Within MACE-MPA-0+D3(BJ) (machine-learned potential), CdZnSc4O8 (cadmium zinc scandium oxide) (space group F-43m, No. 216) is found to have a wavenumber of the lowest-lying optical phonon at the Brillouin zone centre (negative if imaginary) of 112.9 cm^-1. Within AM05, ScGaN2 (space group R-3m) (on the lattice of ScInN2) is found to have a computed band gap of 1.39 eV. Mg8S5Se3 (space group P3m1, No. 156) was studied in DFT-PBEsol, where its mean atomic volume equals 23.8 Å^3/atom. the W-Mo compound WMo5 (space group P4/mmm, No. 123) (-2.4% uniaxial deformation along [001]) was studied in MACE-MPA-0 (machine-learned potential), where its strain energy equals 12.13 meV/atom and its tension-positive uniaxial stress equals -10.16 GPa. Within DFT-PBEsol, the Mn-Co compound MnCo (space group Amm2, No. 38) is found to have an average DOS within approximately ±0.4 eV of the Fermi level of 1.291 states/eV per atom and a maximum local spin moment of 0.748 Bohr magnetons. Within PW91, simple cubic Ge (space group Pm-3m) is found to have an average DOS within approximately ±0.4 eV of the Fermi level of 0.487 states/eV per atom. Fe2MnNiB2 (iron manganese nickel boride) (space group Fmm2, No. 42) was studied in revPBE (remark: doubtful: it includes the strain energy of another functional's geometry), where its ΔE_f equals -0.28 eV/atom. Within DFT-HSE06, a two-dimensional crystal of Mo2SeTe3 is found to have a computed band gap of 1.64 eV. Within DFT-PBE, La2YTi3O9 (space group P-3m1) (at 6 GPa) is found to have an average DOS within approximately ±0.4 eV of the Fermi level of 0.403 states/eV per atom. Within WC, a sheet of SnPbSeTe (remark: doubtful: it includes the strain energy of another functional's geometry) is found to have a ΔE_f of -0.31 eV/atom. Within SCAN, CoNi2Si6 (cobalt nickel silicide) (space group P-3m1, No. 164) is found to have an average DOS within approximately ±0.2 eV of the Fermi level of 0.139 states/eV per atom. Within DFT-PBEsol, BaSrHfZrO6 (space group R-3m, No. 166) is found to have a lattice parameter along the a axis of 5.861 Å, a c-axis length of 28.72 Å, a density ρ of 6.888 g/cm³, a mean distance to the closest neighbouring atom of 2.240 Å, a min. O–1NN distance of 2.063 Å and a longest O–X distance (X = first-shell neighbor) of 2.082 Å.